At the PBEsol ΔSCF on r2SCAN+rVV10 geometries level, a C atom (bonded to 3 H and C; one of 2 alike) of intact adsorbed acetone on uncovered (0001) face of ruthenium (adsorption density 0.99 nm⁻²) (remark: not checked against measurements) shows a core-level C 1s binding-energy shift (relative to C bonded to 3 H and C in gaseous acetone, after adding the adsorbate-free surface's work function) of -1.61 eV.

According to r2SCAN+rVV10, an O atom (in a molecule with no bond to the surface; bonded to C; one of 2 alike) of intact adsorbed CoCp(CO)2 on OH-terminated α-cristobalite SiO2(101) bearing 4.9 single Si–OH groups per square nanometer (adsorption density 0.61 nm⁻²) has a bond length O-C of 1.15 Å and a height above the adsorbate-free surface's top heavy atom of 2.9 Å.

At the LAK on r2SCAN geometries level, an O atom (of a hydroxyl; neighbours In at 2.09 Å (which has 5 O), Zn at 2.09 Å (4 O), In at 2.27 Å (6 O); H at 1.001 Å; 1.0 Å from the defect) at interstitial H (charge +1; as a hydroxyl; nearest metals In at 2.4 Å, In at 2.7 Å, Zn at 2.8 Å, Ga at 2.8 Å and In at 2.9 Å) in non-crystalline InGaZnO4 (remark: such values missed their lab check; a learned potential made the glass) shows a quadrupole coupling C_Q of ¹⁷O of -4.36 MHz and a field-gradient asymmetry η of 0.59.

According to GGA-PBEsol, non-crystalline Rh80Al20 (amorphized by a melt-quench cycle) (remark: one sample is partly crystalline; a learned potential made the glass) has a typical distance from Al to the nearest Al of 3.08 Å, a typical distance from Al to the nearest Rh of 2.45 Å and a typical distance from Rh to the nearest Rh of 2.56 Å.

According to PBEsol ΔSCF on r2SCAN+rVV10 geometries, a surface Si atom (bonded to 3 Si, and to C of the adsorbate; 0.2 Å below the adsorbate-free surface's top heavy atom) beside reacted SiMe3(OMe) (split into C3H9OSi (on Si) and CH3 (on Si)) on bare Si(100), with buckled dimers (p(2×2)) (coverage 0.85 per nm²) (remark: its lab check passed, but had no case like this; other products may be lower) has a core-level Si 2p3/2 binding energy (from the vacuum level of the adsorbate-free surface, calibrated to one measured line) of 104.34 eV and a core-level Si 2p3/2 binding-energy shift (relative to the substrate's own line) of 0.00 eV.

According to r2SCAN + T-matrix, Au on Al's site in wurtzite AlN in P63mc (charge -2) (remark: not checked against measurements; the defect's scattering is probably a little low; a weak resonance can come from the cell's size; rough, as an atom is too loosely held to be harmonic) has a resonant phonon-scattering frequency of 0.92 THz.

According to r2SCAN+rVV10//rev-vdW-DF2, the reaction SiI3OC(CH3)(CHC(CH3)(O))* → acac* + SiI3* on Co/Si-terminated CoSi(100) (acac: acetylacetonate) (remark: not checked against measurements; a lower, chelated state may have been missed; the slab's lower magnetic state isn't used) has a reaction energy (each species adsorbed separately) of -1.28 eV.

At the DD-RSH-CAM level, Zn on Al's site in zinc-blende AlP in F-43m (remark: this charge state isn't settled) shows a distance from the Zn atom to its nearest neighbour, P (charge 0) of 2.38 Å, a displacement of the Zn atom from the lattice site (charge 0) of 0.04 Å, a distance from the Zn atom to its nearest neighbour, P (charge -1) of 2.40 Å and a displacement of the Zn atom from the lattice site (charge -1) of 0.00 Å.

At the PBEsol ΔSCF on r2SCAN+rVV10 geometries level, a Si atom (in C4H12NSi; bonded to N and 2 C, and to O of the surface) of the adsorbed product of the step O-H* + SiMe2(NMe2)2 → O-SiMe2(NMe2)* + HNMe2 on HfO2(-111) (monoclinic, hydroxylated, 2.3 terminal OH nm⁻² + 2.3 bridging OH nm⁻²) (adsorption density 0.76 nm⁻²) (remark: not checked against measurements; the product may have lower forms) shows a core-level Si 2p3/2 binding-energy shift (relative to Si bonded to 2 N and 2 C in gaseous SiMe2(NMe2)2) of 0.04 eV.

At the r2SCAN + Boltzmann transport with a constant relaxation time level, half-Heusler NiSbZn (r2SCAN lattice parameters and atomic positions) (remark: this method missed its lab check on Hall coefficients for a constant mean free path) shows an ordinary weak-field Hall coefficient at 295 K (negative if electron-like) of 1.36 ×10⁻¹⁰ m³/C.

At the r2SCAN+rVV10 level, a free-standing (100) film of 7 cation layers cut from body-centred tetragonal (P42/mnm) GaN (clean slab, indexed to a 5.5 × 5.5 × 3.2 Å bulk cell) (remark: this method missed its lab check) shows a change from the bulk in the spacing between cation layers 1 and 2 (counted from the surface, mean of both faces) of -4.3 %, a change from the bulk in the spacing between cation layers 2 and 3 (counted from the surface, mean of both faces) of -1.0 % and a change from the bulk in the spacing between cation layers 3 and 4 (counted from the surface, mean of both faces) of -0.4 %.

According to r²SCAN, SnO2 (P42/mnm) with Sb on 4.17% of the Sn sites (1.1×10²¹ cm⁻³) (periodic array of neutral dopants, at the undoped r2SCAN lattice, no spin-orbit coupling) (remark: the same calculation in HSE06 missed its lab check; the Fermi level is uncertain) has a Fermi level above the valence band edge of 2.945 eV and a rise of the absorption edge of 1.351 eV.

At the scalar-relativistic r2SCAN level, an isolated pair of neutral F and Cd atoms (lowest electronic state found, the interaction energy over the bare nuclei's repulsion) (remark: not checked against measurements) shows a screening function (0.2 Å apart) of 0.259, a screening function (0.25 Å apart) of 0.200, a screening function (0.3 Å apart) of 0.157, a screening function (0.35 Å apart) of 0.126, a screening function (0.4 Å apart) of 0.104 and a screening function (0.45 Å apart) of 0.0854.

According to HISS, one added water molecule (whole or as two hydroxyls) in amorphous In-Ga oxide (In:Ga = 3:1) (at a site beside a void where it rests at charge 0 as two hydroxyls, with O bonded to Ga at 1.95 Å, In at 2.14 Å, In at 2.30 Å, and O bonded to Ga at 1.88 Å, In at 2.24 Å, Fermi level at the conduction band minimum, against water vapour) (remark: a learned potential made the glass; not checked against measurements, and a related check on crystals missed; without dispersion; one site in one model; includes a lasting rearrangement of the glass) has a formation energy (charge 0) of -1.50 eV.

At the HSE06 on r2SCAN geometries level, an O atom (bonded to 1 In, 1 Ga and 2 Zn; 3.76 Å from the defect) at interstitial H (charge +1; as a hydroxyl; nearest metals In at 2.6 Å, In at 2.8 Å, In at 2.9 Å, In at 3.0 Å and Ga at 3.1 Å) in amorphous InGaZnO_x (In/Ga/Zn molar ratio 2/2/1) (remark: such values missed their lab check; a learned potential made the glass) shows a quadrupole coupling C_Q of ¹⁷O of 2.46 MHz.

At the harmonic transition-state theory on r2SCAN+rVV10//rev-vdW-DF2 level, *Mo(NH3)Br2 → *MoBr2 + *NH3 on β-Mo2N(001) (Mo/N-terminated) (remark: the same calculation in rev-vdW-DF2 missed its lab check on barriers) shows a log10 of the forward rate constant in s⁻¹ (200 °C) of 4.3, a log10 of the forward rate constant in s⁻¹ (300 °C) of 5.9 and a log10 of the forward rate constant in s⁻¹ (400 °C) of 7.0.

At the r2SCAN-D4//ωB97X-D3(BJ) level, the gas-phase electron-impact dissociative ionization In(SiCl3)Cl2 + e⁻ → SiCl3⁺ + InCl2 + 2e⁻ (remark: not checked against measurements) shows a thermochemical threshold energy at 0 K of 10.26 eV.

At the harmonic transition-state theory on r2SCAN+rVV10//rev-vdW-DF2 level, SiClOC(CH3)(CHC(CH3)(O))* → SiOC(CH3)(CHC(CH3)(O))* + Cl* on the Si-terminated (011) surface of MnP-type RhSi (b < a < c) (remark: the same calculation in rev-vdW-DF2 missed its lab check on barriers) shows a log10 of the forward rate constant in s⁻¹ (200 °C) of 7.1, a log10 of the forward rate constant in s⁻¹ (300 °C) of 8.1, a log10 of the forward rate constant in s⁻¹ (400 °C) of 8.8 and a log10 of the backward rate constant in s⁻¹ (300 °C, per site at unit coverages) of 12.0.

According to CCSD(T)//ωB97X-D3(BJ), the gas-phase dissociative electron attachment e⁻ + n-C6H14 → nBu⁻ + C2H5 (parent molecule: hexane) (remark: not checked against measurements) has a thermochemical threshold energy at 0 K of 3.73 eV.

According to ωB97X-D3(BJ), the prereaction complex for the ligand exchange HfI4(g) + SiH3N(CH3)2(g) → Hf(N(CH3)2)I3(g) + SiH3I(g) (singlet spin state) has a Hf-I distance (bond that the reaction breaks) of 2.70 Å, a Hf-I Mayer bond order (bond that the reaction breaks) of 1.09, a Si-N distance (bond that the reaction breaks) of 1.81 Å, a Si-N Mayer bond order (bond that the reaction breaks) of 0.82, a Hf-N distance (bond that the reaction forms) of 2.44 Å and a Hf-N Mayer bond order (bond that the reaction forms) of 0.36.

At the GGA-PBEsol level, the close-packed B-type step (triangular microfacet) on the (111) surface of CoSi2 (fluorite structure, unreconstructed, Si-Co-Si trilayer-terminated terraces, stoichiometric single-layer step, vicinal (331) surface, terrace width 7.6 Å, most stable edge termination in PBEsol at mid-range chemical potentials, lowest-coordinated atom 6-fold Co, for the 7-fold coordinated Co atom (cutoff 2.76 Å)) shows an outward displacement from the bulk site (normal to the vicinal surface) of 0.02 Å, a mean change in its bond lengths from the bulk of -0.6 % and a centre of its occupied d states (relative to the Fermi level) of -2.21 eV.

According to HISS, Cu replacing Hf in monoclinic HfO4Zr in Pc, monoclinic (total magnetic moment 3 μB for q = +2 and 4 μB for q = +1, metastable configuration at q = +1) (remark: the same atoms are lower as another defect; one charge is never the lowest (negative U); the host also self-traps holes; such barriers missed their lab check, and real ones can be far lower) has a classical capture barrier from the configuration-coordinate curves (hole capture at charge +1) of 0.00 eV and a Marcus capture barrier (hole capture at charge +1) of 0.00 eV.

At the optB88-vdW//rev-vdW-DF2 level, the reaction AlH* → Al* + H* on Al-terminated γ-TiAl(110) (remark: this method puts whole depositions too far uphill) shows a reaction energy (each species adsorbed separately) of 0.19 eV.

At the r²SCAN level, a Zn atom (neighbours O at 1.95, 1.99, 2.03 and 2.06 Å; H at 1.72 Å; nearest metal Zn at 2.84 Å; 1.72 Å from the defect) at interstitial H (charge 0; as H on metal; nearest metals Zn at 1.7 Å, Zn at 1.9 Å, Zn at 2.7 Å, In at 3.0 Å and Zn at 3.1 Å) in amorphous InGaZnO_x (In/Ga/Zn molar ratio 3/1/2) (remark: a learned potential made the glass; the structure isn't a minimum in HSE06; this form is never the stable one in HSE06) shows a net s spin on the atom (in its PAW sphere) of 0.000 electrons, a net p spin on the atom (in its PAW sphere) of 0.006 electrons and a net d spin on the atom (in its PAW sphere) of 0.069 electrons.